{"formula": "SnₓIr₁₋ₓO₂ (x = 0.75)", "sg": "P4₂/mnm", "case": "random-alloy phase", "xc": "DFT (r2SCAN)", "remark": "Its Ir was calculated without spin, though such an ion may have a moment. In our three tests the state with spin was the lower, so these values may be a wrong state's", "mean nearest neighbour distances (Sn–O) [Å]": 2.06, "mean nearest neighbour distances (Ir–O) [Å]": 2.01}
{"formula": "ZnSi(As₁₋ₓPₓ)₂ (x = 0.75)", "sg": "I4̄2d", "case": "random-alloy phase", "xc": "DFT (r2SCAN)", "mean nearest neighbour distances (Zn–As) [Å]": 2.43, "mean nearest neighbour distances (Zn–P) [Å]": 2.37, "mean nearest neighbour distances (Si–As) [Å]": 2.34, "mean nearest neighbour distances (Si–P) [Å]": 2.26}
{"formula": "Ba₂Sn₀.₂₂₂Zr₀.₇₇₈O₄", "sg": "I4/mmm", "case": "random-alloy phase", "xc": "DFT (r2SCAN)", "mean nearest neighbour distances (Sn–O) [Å]": 2.08, "mean nearest neighbour distances (Zr–O) [Å]": 2.10}
{"formula": "(VₓIn₁₋ₓ)₂O₃ (x = 0.25)", "sg": "R3̄c", "case": "random-alloy phase", "xc": "r2SCAN+U", "mean nearest neighbour distances (V–O) [Å]": 2.07, "mean nearest neighbour distances (In–O) [Å]": 2.19}
{"formula": "MgₓZn₁₋ₓSiAs₂ (x = 0.733)", "sg": "I4̄2d", "case": "random-alloy phase", "xc": "DFT (r2SCAN)", "mean nearest neighbour distances (Mg–As) [Å]": 2.60, "mean nearest neighbour distances (Zn–As) [Å]": 2.49}
{"formula": "ZnGeₓSi₁₋ₓAs₂ (x = 0.75)", "sg": "I4̄2d", "case": "random-alloy phase", "xc": "DFT (r2SCAN)", "mean nearest neighbour distances (Ge–As) [Å]": 2.44, "mean nearest neighbour distances (Si–As) [Å]": 2.37}
{"formula": "GdTiₓSc₁₋ₓO₃ (x = 0.75)", "sg": "Pnma", "case": "random-alloy phase", "xc": "r2SCAN+U", "mean nearest neighbour distances (Ti–O) [Å]": 2.05, "mean nearest neighbour distances (Sc–O) [Å]": 2.09}
{"formula": "SrₓNi₁₋ₓO (x = 0.969)", "sg": "Fm3̄m", "case": "random-alloy phase", "xc": "DFT (r2SCAN)", "mean nearest neighbour distances (Sr–O) [Å]": 2.58, "mean nearest neighbour distances (Ni–O) [Å]": 2.62}
{"formula": "NiₓMg₁₋ₓTa₂O₆ (x = 0.75)", "sg": "P4₂/mnm", "case": "random-alloy phase", "xc": "r2SCAN+U", "mean nearest neighbour distances (Ni–O) [Å]": 2.09, "mean nearest neighbour distances (Mg–O) [Å]": 2.09}
{"formula": "Ti3Te3Se", "sg": "C2/m", "case": "random alloy", "xc": "r2SCAN+rVV10", "mean nearest neighbour distances (Ti–Te) [Å]": 2.82, "mean nearest neighbour distances (Ti–Se) [Å]": 2.66}
{"formula": "SrWₓMo₁₋ₓO₄ (x = 0.1)", "sg": "I4₁/a", "case": "random-alloy phase", "xc": "DFT (r2SCAN)", "mean nearest neighbour distances (W–O) [Å]": 1.79, "mean nearest neighbour distances (Mo–O) [Å]": 1.77}
{"formula": "Pb0.875Ni0.125S", "sg": "Fm-3m", "case": "random alloy", "xc": "r2SCAN+rVV10", "mean nearest neighbour distances (Pb–S) [Å]": 2.98, "mean nearest neighbour distances (Ni–S) [Å]": 2.80}
{"formula": "Ta2V0.25Cr0.75O6", "sg": "P42/mnm", "case": "random alloy", "xc": "r2SCAN+U", "mean nearest neighbour distances (V–O) [Å]": 2.13, "mean nearest neighbour distances (Cr–O) [Å]": 2.13}
{"formula": "SrₓLa₁₋ₓAl₄ (x = 0.25)", "sg": "I4/mmm", "case": "random-alloy phase", "xc": "DFT (r2SCAN)", "mean nearest neighbour distances (Sr–Al) [Å]": 3.47, "mean nearest neighbour distances (La–Al) [Å]": 3.45}
{"formula": "CuAlTeS", "sg": "I-42d", "case": "random alloy", "xc": "r2SCAN+rVV10", "mean nearest neighbour distances (Cu–Te) [Å]": 2.57, "mean nearest neighbour distances (Cu–S) [Å]": 2.33, "mean nearest neighbour distances (Al–Te) [Å]": 2.59, "mean nearest neighbour distances (Al–S) [Å]": 2.30}
{"formula": "Ti0.75Zr0.25O2", "sg": "Pbca", "case": "random alloy", "xc": "DFT (r2SCAN)", "mean nearest neighbour distances (Ti–O) [Å]": 1.97, "mean nearest neighbour distances (Zr–O) [Å]": 2.08}